DFT results

| compound | space group | system | method | strain energy (at 12% compressive strain) [meV/atom] | strain energy (at 14% compressive strain) [meV/atom] | strain energy (at 15% compressive strain) [meV/atom] | strain energy (at 16% compressive strain) [meV/atom] |
|---|---|---|---|---|---|---|---|
| tantalum trialuminide (TaAl₃) | I4/mmm, No. 139 | D0₂₂ structure, uniaxial compression along [001], other stresses relaxed | r2SCAN | 218.7 | 293.1 | 330.8 | 367.8 |